DFT results

- UAu₂(101̄0) (space group P6/mmm, no. 191), film thickness 16.6 Å: r²SCAN (remark: not the ground state) density of states within about 0.2 eV of the Fermi energy 0.942 states/eV per atom, spin polarisation near the Fermi level 47.35 %, largest single-site spin moment (m_max) 2.963 μB
- WMo₂Si₆ (space group Fmmm, no. 69): DFT-LDA density of states within about 0.2 eV of the Fermi energy 0.080 states/eV per atom
- Nb₅Ir₄Pd(101) (space group P4/mmm, no. 123), film thickness 5.6 Å: SOGGA density of states within about 0.2 eV of the Fermi energy 1.201 states/eV per atom
- ZrRu₂Si₂, (100)-oriented slab, roughly 8 angstroms thick, using the ordered phase's crystallographic axes, outermost ruthenium atoms replaced by palladium: GGA-PBEsol density of states within about 0.2 eV of the Fermi energy 0.754 states/eV per atom, spin polarisation near the Fermi level 3.86 %, largest single-site spin moment (m_max) 0.161 μB
- CoPd (space group R3̄m, no. 166): GAM density of states within about 0.2 eV of the Fermi energy 0.989 states/eV per atom, mean carrier speed at the Fermi energy 3.233 10⁵ m/s, spin polarisation near the Fermi level -69.90 %, largest single-site spin moment (m_max) 1.941 μB [measured: CoPd (phase not stated): ordered moment 2 μB (for Co, neutron diffraction)]
- NiSe, (110)-oriented slab, thickness of about 9 Å, with substitution of the outermost Se by Te: r²SCAN density of states within about 0.2 eV of the Fermi energy 0.884 states/eV per atom
- NbMo4 (space group I4/m), (100) surface, 10.6 Å film: r²SCAN density of states within about 0.2 eV of the Fermi energy 0.868 states/eV per atom
- MoRu₂Ni, (100)-oriented slab, thickness ≈ 8 Å, indexed as {11-20} in the underlying hexagonal cell, Cu substituted for the outermost Ni: HSE density of states within about 0.2 eV of the Fermi energy 0.735 states/eV per atom